Hf$_{4}$AlC$_{2}$N (space group P6$_{3}$mc, No. 186) by DFT-r2SCAN → bulk elastic modulus 189 GPa
In$_{2}$Ta$_{2}$NbS$_{6}$ (space group R32, No. 155) by r2SCAN+rVV10 → shear modulus G 31 GPa, Young's modulus E 74 GPa
Fe$_{2}$Pt$_{3}$Al(151) surface (space group Cmmm, No. 65) by DFT-r2SCAN → surface energy per unit area 1.93 J m-2
stannite CZGeS(0 0 1) by r2SCAN+rVV10 → electron affinity χ from a semilocal functional 3.87 eV, ionisation energy I at the semilocal level 4.82 eV
Ca2Rh3Si (space group R-3m) by DFT-r2SCAN → average energy of a set of vacancies 1.47 eV
TcFe4 (space group Fmmm) by DFT-r2SCAN → total magnetic moment per atom 0.00 μ_B/atom
MgTiN$_{2}$ (space group P6$_{3}$/mmc, No. 194) by DFT-r2SCAN → V/N 9.8 Å³/atom
ThCl$_{2}$ (space group P6$_{3}$/mmc, No. 194) by DFT-HSE06 → theoretical band-gap energy 0.77 eV
Rb$_{3}$ReN$_{3}$ (space group P2$_{1}$/c, No. 14) by DFT-r2SCAN → heat of formation -0.42 eV/atom
Cs$_{2}$CaF$_{4}$ (space group I4/mmm, No. 139) by r2SCAN+rVV10 → bulk elastic modulus 42 GPa
ordered In$_{0.25}$Al$_{0.75}$P (space group P$\bar{4}$3m, No. 215) by the study of doping limits (r2SCAN, against HSE06's band edges) → n-type Fermi-level limit below E$_{C}$ -0.44 eV, p-type pinning energy relative to the VBM -0.01 eV
Ag$_{8}$Sn$_{3}$RuTe$_{4}$S$_{8}$(011) surface (space group Fmm2, No. 42) by r2SCAN+rVV10 → surface energy per unit area 0.37 J m-2
Ca$_{4}$Sb$_{2}$O$_{9}$ (space group P$\bar{3}$c1, No. 165) by DFT-r2SCAN → heat of formation -2.57 eV/atom
KNaZnAs2O7 (space group P21/c) by DFT-r2SCAN → V/N 15.3 Å³/atom
CaHo2O4 (space group Fd-3m) by DFT-HSE06 (remark: without LO-TO splitting) → maximum zone-center phonon frequency (no LO-TO splitting) 574 cm⁻¹
ZrTaNi6 (space group P-6m2), (0001) surface, no spin by DFT-r2SCAN → surface energy per unit area 2.24 J m-2